Simulation summary

At the r2SCAN+rVV10 level, Ti(OiPr)4 adsorbed on Si0.5Ge0.5(100)-(2×1), with one Cl on each dimer atom (coverage 0.41 per nm², intact) (remark: one random arrangement of the alloy; at best metastable, as a reacted form is lower in r2SCAN+rVV10) shows a shortest nonbonded distance from adsorbate Ti to surface Cl of 3.84 Å and a largest change in Ti-O bond length on adsorption of -0.013 Å.